First-principles data

alpha-quartz SiO2 [P3221], C on O's site next to N on O's site, charge +1, C1 symmetry, atom: the defect's N, with 1 C and 2 Si as neighbours by r2SCAN → highest single-atom vibrational wavenumber with all other atoms frozen 999 cm^-1, second-highest vibrational wavenumber from the single-atom partial Hessian (all other atoms frozen) 729 cm^-1, ν̃_E (softest axis, all other atoms fixed) 476 cm^-1